Calculated properties

At the harmonic transition-state theory on optB88-vdW//rev-vdW-DF2 level, SiHCl3* → SiCl3* + H* on Si-terminated C54-TiSi2(111) with 10.3 Cl/nm² preadsorbed (supercell area of 1.36 nm²) (remark: the same calculation in rev-vdW-DF2 missed its lab check on clean surfaces' barriers; the layer has a lower arrangement that the search missed; the barrier may be too high, as the path starts above the reactants' lowest state; the surface itself rearranges; counts from the reactant's rearranged layer; the top may be too high, as its layer is in a higher form than the reactant's; may include a further rebuilding of the surface; a lower path, on which other bonds change too, may exist; may be too fast, as any rise to the separated fragments isn't counted) shows a log10 of the reaction probability per collision from the gas (300 °C, if the layer doesn't block it) of -12.3. At the harmonic transition-state theory on r2SCAN+rVV10//rev-vdW-DF2 level, the reaction Al(C2H5)3* → Al(C2H5)2* + C2H5* on Al-terminated γ-TiAl(110) precovered with 8.8 Cl per nm² (supercell area of 1.37 nm²) (remark: the same calculation in rev-vdW-DF2 missed its lab check on clean surfaces' barriers; the surface itself rearranges; counts from the reactant's rearranged layer; the top may be too high, as its layer is in a higher form than the reactant's; the search may have missed a lower arrangement of the layer; may include a further rebuilding of the surface; the layer is metastable; any barrier to entering the layer is left out; the slab's lower magnetic state isn't used; may be too fast, as any rise to the separated fragments isn't counted) shows a log10 of the reaction probability per collision from the gas (300 °C, if the layer doesn't block it) of -4.6. At the harmonic transition-state theory on RPBE//rev-vdW-DF2 level, the reaction Co(CO)4* → Co(CO)3* + CO* on Al/Co-terminated CoAl(110) precovered with 3.3 C2H5 per nm² (0.91 nm² cell) (remark: the barrier may be too high, as the path starts above the reactants' lowest state; may be too fast, as any rise to the separated fragments isn't counted) shows a log10 of the reaction probability per collision from the gas (300 °C, if the layer doesn't block it) of 0.0. According to harmonic transition-state theory on optB88-vdW//rev-vdW-DF2, the reaction CoCp(CO)2* → CoCp(CO)* + CO* on Si-terminated CoSi2(111) precovered with 6.1 Co per nm² (supercell area of 1.49 nm²) (remark: the same calculation in rev-vdW-DF2 missed its lab check on clean surfaces' barriers; may be too fast, as any rise to the separated fragments isn't counted) has a log10 of the reaction probability per collision from the gas (300 °C) of 0.0. According to harmonic transition-state theory on r2SCAN+rVV10//rev-vdW-DF2, the surface reaction Si3H8* → SiH3SiH2SiH2* + H* over CoSi(100) (Co/Si termination) at a Me-amd coverage of 3.2 per nm² (1.56 nm² cell, Me-amd: N,N'-dimethylacetamidinate) (remark: the same calculation in rev-vdW-DF2 missed its lab check on clean surfaces' barriers; the layer has a lower arrangement that the search missed; the slab's lower magnetic state isn't used) has a log10 of the reaction probability per collision from the gas (300 °C, if the layer doesn't block it) of -0.7. According to harmonic transition-state theory on rev-vdW-DF2, the reaction HCHO* → HCO* + H* on Ru(0001) precovered with 2.0 CH2CHCHCH2 per nm² (1.02 nm² cell) (remark: this method missed its lab check on clean surfaces' barriers; any barrier to entering the layer is left out) has a log10 of the reaction probability per collision from the gas (300 °C, if the layer doesn't block it) of 0.0. According to harmonic transition-state theory on optB88-vdW//rev-vdW-DF2, the reaction SiH3N(CH3)2* → SiH2N(CH3)2* + H* on Si-terminated IrSi(011) (axes b < a < c) precovered with 3.8 N(CH3)2 per nm² (supercell area of 1.57 nm²) (remark: the same calculation in rev-vdW-DF2 missed its lab check on clean surfaces' barriers; the layer rearranges into a higher form than its reference, and a lower one may exist; any barrier to entering the layer is left out; may be too fast, as any rise to the separated fragments isn't counted) has a log10 of the reaction probability per collision from the gas (300 °C, if the layer doesn't block it) of -3.8. According to harmonic transition-state theory on rev-vdW-DF2, the reaction Si2Cl6* → SiCl2SiCl3* + Cl* on Ni-terminated δ-Ni2Si(100) (axes b < a < c) precovered with 1.9 CH2CHCH2 per nm² (1.05 nm² cell) (remark: this method missed its lab check on clean surfaces' barriers; any barrier to entering the layer is left out; the saddle is mainly another motion than the bond's breaking; may be too fast, as any rise to the separated fragments isn't counted) has a log10 of the reaction probability per collision from the gas (300 °C, if the layer doesn't block it) of -0.1. At the harmonic transition-state theory on RPBE//rev-vdW-DF2 level, RhCl(CO)2* dissociation to Rh(CO)2* + Cl* on NH/Rh(211) with 7.5 NH species/nm² (supercell area of 1.07 nm²) (remark: the layer rearranges into a higher form than its reference, and a lower one may exist; may be too fast, as any rise to the separated fragments isn't counted) shows a log10 of the reaction probability per collision from the gas (300 °C, if the layer doesn't block it) of 0.0. According to harmonic transition-state theory on rev-vdW-DF2, the surface reaction Ru(CO)5(a) → Ru(CO)4(a) + CO(a) on Al-terminated RuAl(100) with H preadsorbed at 16.1 atoms nm⁻² (supercell area of 1.61 nm²) (remark: this method missed its lab check on clean surfaces' barriers; any barrier to entering the layer is left out; may be too fast, as any rise to the separated fragments isn't counted) has a log10 of the reaction probability per collision from the gas (300 °C, if the layer doesn't block it) of 0.0. According to harmonic transition-state theory on RPBE//rev-vdW-DF2, the reaction Sc(Me-amd)3* → Sc(CH3NC(CH3)NCH2)(Me-amd)2* + H* on Al/Sc-terminated Al3Sc(111) (Me-amd: N,N'-dimethylacetamidinate) has a log10 of the reaction probability per collision from the gas (300 °C) of -20.7. At the harmonic transition-state theory on optB88-vdW//rev-vdW-DF2 level, the reaction RhCl3* → RhCl2* + Cl* on Si-terminated MnP-type RhSi(011) (axes b < a < c) precovered with 7.6 Cl per nm² (supercell area of 1.58 nm²) (remark: the same calculation in rev-vdW-DF2 missed its lab check on clean surfaces' barriers; the layer rearranges into a higher form than its reference, and a lower one may exist; any barrier to entering the layer is left out; may be too fast, as any rise to the separated fragments isn't counted) shows a log10 of the reaction probability per collision from the gas (300 °C, if the layer doesn't block it) of 0.0. According to harmonic transition-state theory on optB88-vdW//rev-vdW-DF2, the reaction Ir(acac)(CO)2* → Ir(CO)2* + acac* on Ir(211) precovered with 1.6 acac per nm² (1.82 nm² cell, acac: acetylacetonate) (remark: the same calculation in rev-vdW-DF2 missed its lab check on clean surfaces' barriers; the layer has a lower arrangement that the search missed; the barrier may be too high, as the path starts above the reactants' lowest state; the layer rearranges into a higher form than its reference, and a lower one may exist; the search may have missed a lower arrangement of the layer; may be too fast, as any rise to the separated fragments isn't counted) has a log10 of the reaction probability per collision from the gas (300 °C, if the layer doesn't block it) of 0.0. At the harmonic transition-state theory on rev-vdW-DF2 level, the loss of one I atom from adsorbed MoO2I2 to the Mo(111) surface, leaving MoO2I* and I* (remark: this method missed its lab check on barriers; it probably has a faster way to split) shows a log10 of the reaction probability per collision from the gas (300 °C) of 0.0. At the harmonic transition-state theory on optB88-vdW//rev-vdW-DF2 level, SiH3N(CH3)2* → SiH2N(CH3)2* + H* on Ni/Si-terminated NiSi(111) with 0.6 iPr-dad per nm² (1.54 nm² cell, iPr-dad: 1,4-diisopropyl-1,4-diazabutadiene) (remark: the same calculation in rev-vdW-DF2 missed its lab check on clean surfaces' barriers; may be too fast, as any rise to the separated fragments isn't counted) shows a log10 of the reaction probability per collision from the gas (300 °C, if the layer doesn't block it) of 0.0. At the harmonic transition-state theory on RPBE//rev-vdW-DF2 level, the reaction SiH3N(CH3)2* → N(CH3)2* + SiH3* on Si-terminated PtSi(011) (axes b < a < c) precovered with 3.8 N(CH3)2 per nm² (supercell area of 1.58 nm²) (remark: any barrier to entering the layer is left out; may be too fast, as any rise to the separated fragments isn't counted) shows a log10 of the reaction probability per collision from the gas (300 °C, if the layer doesn't block it) of -24.7.